Calculated properties

Within ωB97M-V/SMD//B3LYP-D4 with no outer waters, the aqueous conversion of [Fe(SO3)(H2O)5]⁺ (octahedral, sextet, ligand bound by 1 O) to [Fe(HSO3)(OH)(H2O)4]⁺ (octahedral, sextet, ligand bound by 1 O, protonated at O) (balanced by liquid water; ligand, in any protonation state: sulfite) (remark: not checked against measurements) is found to have a standard Gibbs energy change at 25 °C of 4.5 kJ/mol.
Within r2SCAN-D4//PBE0-D3(BJ), the gas-phase reaction Zr(NH2)3(NMe2) → Zr(NH2)3 + NMe2 (remark: not checked against measurements) is found to have a bond dissociation enthalpy at 298 K of 336.6 kJ/mol.
Within harmonic transition-state theory on r2SCAN+rVV10//rev-vdW-DF2, the surface step cyclo[CH(SiH3)CHCHCHCH]* → (Cp)* + SiH3* on the Si-terminated C54-TiSi2(111) surface (remark: the same calculation in rev-vdW-DF2 missed its lab check on barriers; the surface itself rearranges) is found to have a log10 of the backward rate constant in s⁻¹ (300 °C, per site at unit coverages) of 5.6.
Within PBEsol ΔSCF on r2SCAN+rVV10 geometries, an N atom (bonded to 3 H, and to Ga of the surface; donating an H bond to O) of intact adsorbed NH3 on OH-terminated amorphous InGaZnO4 (6.9 OH nm⁻²) (adsorbed at a surface density of 0.86 × 10¹⁴ per cm²) (remark: not checked against measurements; one small patch, and a learned potential made the glass; the surface is metastable, as it has a lower form) is found to have a core-level N 1s binding-energy shift (relative to N bonded to 3 H in gaseous NH3) of -0.30 eV.
Within DFT-PBEsol, a substitutional Co dopant in cubic gold in Fm-3m is found to have a local magnetic moment of the Co defect atom along the cell's of 1.78 μB.
Within HSE06 on r2SCAN+rVV10 geometries, zinc blende AlN with Sc on 27.1% of the cation sites (stress-free, one quasi-random Al35Sc13N48 cell) (remark: not checked against measurements) is found to have a highest filled level relative to the wurtzite phase's (aligned at the anions) of -0.17 eV and a lowest empty level relative to the wurtzite phase's (aligned at the anions) of -0.81 eV.
A substitutional Cu dopant in cubic carbon in Fd-3m (total magnetic moment 2 μB for q = -1 and 1 μB for q = -2) was studied in DD-r2SCAN, where its mass-weighted displacement ΔQ between the charge states (-1/-2) equals 0.75 amu^½ Å and its largest displacement of an atom between the charge states (-1/-2) equals 0.07 Å.
A surface N atom (bonded to H and Si, and to Mo of the adsorbate; donating an H bond to N; 0.1 Å below the adsorbate-free surface's top heavy atom) beside the adsorbed product of the step N-H* + MoO2Cl2 → N-MoO2Cl* + HCl on NH2- and H-passivated Si(100)-2×1 (one of each per dimer, NH2 lining one side of the row and H the other) (adsorbed at a surface density of 0.85 × 10¹⁴ per cm²) was studied in r2SCAN+rVV10 (remark: the product may have lower forms), where its bond length N-H equals 1.03 Å, its bond length N-Si equals 1.77 Å, its bond length N-Mo (to the adsorbate) equals 1.91 Å and its hydrogen-bond length from H to its acceptor (donated to N) equals 2.23 Å.